Simulation summary

Task: estimate the rev-vdW-DF2 result for *Cu(C2H4) → *Cu + *C2H4 on Cu(111) (remark: this method puts whole depositions too far uphill).
Answer: ΔE_r (each adsorbed species calculated separately) 0.57 eV

Q: What does RPBE//rev-vdW-DF2 give for cleavage of hydrogen from surface-bound CH3CH2CH2, with CH3CHCH2 and H both staying adsorbed, on C54-TiSi2(111) terminated by silicon (remark: not checked against measurements)?
A: The ΔE_r (each adsorbed species calculated separately) is 0.69 eV.

Q: What does rev-vdW-DF2 give for the decomposition of surface-bound CH2CO to surface-bound CH2C and oxygen adatom on Pt(111) (remark: not checked against measurements)?
A: The ΔE_r (each adsorbed species calculated separately) is 0.66 eV.

Task: estimate the optB88-vdW//rev-vdW-DF2 result for the reaction Ru(CH2CHCH2)2* + O* → Ru(CH2CHCH2)(CH2CHCH)* + OH* on Ru(0001) (remark: this method puts whole depositions too far uphill).
Answer: ΔE_r (each adsorbed species calculated separately) 0.15 eV

Q: What does optB88-vdW//r2SCAN+rVV10 give for the reaction O-H* + Hf(MeCp)2Me(OMe) → O-Hf(MeCp)2(OMe)* + CH4 (Hf(MeCp)2Me(OMe) = methoxo(methyl)bis(methylcyclopentadienyl)hafnium) at a full inhibitor layer of acetylacetone (enol) (bound by Hacac + OH* → C5H7O2* + H2O; 3.3 per nm²) on a-HfO2 slab with 6.7 surface OH per nm² (1.19 nm² periodic slab model) (remark: not checked against measurements; a surface atom is drawn up, over an unknown barrier; one patch of a glass that a learned potential made; the separated products may be too high)?
A: The overall reaction energy, separated reactants to separated products is -0.26 eV.

Task: estimate the r2SCAN+rVV10//rev-vdW-DF2 result for the reaction cyclo[C(CCH)CHCH(O)CHCHCH]* + O* → cyclo[C(CC)CHCH(O)CHCHCH]* + OH* on Mo(111) (remark: not checked against measurements).
Answer: ΔE_r (each adsorbed species calculated separately) 0.00 eV

Task: estimate the RPBE//rev-vdW-DF2 result for decomposition of surface-bound CH2CHC to CHCHC* and H* on Ru/Si-terminated CsCl-type RuSi (110) (remark: not checked against measurements).
Answer: ΔE_r (each adsorbed species calculated separately) 0.39 eV

Q: What does rev-vdW-DF2 give for cyclo[CCCH2CH2CCHCH2CH]* → cyclo[CCCH2CHCCHCH2CH]* + H* on Ir(111) (remark: not checked against measurements)?
A: The ΔE_r (each adsorbed species calculated separately) is 0.06 eV.

Q: What does RPBE//rev-vdW-DF2 give for decomposition of surface-bound Ni(CH3N(CH3)CH2C(CH3)O) to adsorbed Ni and adsorbed CH3N(CH3)CH2C(CH3)O on nickel (111) (remark: this method puts whole depositions too far uphill)?
A: The ΔE_r (each adsorbed species calculated separately) is 1.12 eV.

Task: estimate the HSE06-D3(BJ)//r2SCAN+rVV10 result for the reaction O-H* + Ru(tmm)(CO)3 → O-Ru(CO)3(tmm·H)* (Ru(tmm)(CO)3 = tricarbonyl(trimethylenemethane)ruthenium) at a full inhibitor layer of butanethiol (bound by BuSH + OH* → C4H9S* + H2O; 3.0 per nm²), less one molecule per cell, on hydroxylated monoclinic ZrO2(-111) facet bearing 4.5 bridging OH groups per square nanometer (1.33 nm² periodic slab model) (remark: not checked against measurements; other bonds change too).
Answer: final-state energy with products adsorbed, relative to reactants at infinite separation -0.20 eV

Q: What does r2SCAN on r2SCAN+rVV10 geometries give for the reaction Y-O + HF → Y-F + H-O of one molecule with one Y-O bond in amorphous phase of Y2O3 (for cleavage of one 2.18 Å bond chosen for its low final-state energy, with attack on Y bound to 6 O and the leaving O bridging 3 Y at 98° and 110° to the cleaved bond) (remark: the same calculation in r2SCAN+rVV10 missed its lab check on reaction energies; a learned potential made the glass; other bonds change too; the search is unsure in glasses with a metal; the molecule falls apart with no barrier; the attacked bond doesn't fully break)?
A: The E(product) − E(empty glass) − E(free molecule) is -2.34 eV.

Task: estimate the r2SCAN+rVV10//rev-vdW-DF2 result for the reaction SiHF2* → SiF2* + H* on Si-terminated PtSi(011) (axes b < a < c) (remark: not checked against measurements).
Answer: ΔE_r (each adsorbed species calculated separately) -0.38 eV